| crystal | space group | functional | density ρ [g/cm³] | E_compound − E_competing phases [meV per atom] | E_coh [eV per atom] | measured |
|---|---|---|---|---|---|---|
| FePS | Fdd2 | r2SCAN | 4.97 | 31 | 4.14 | FePS (arsenopyrite type, P21/c): density = 4.84 g/cm³ (298 K, X-ray density) |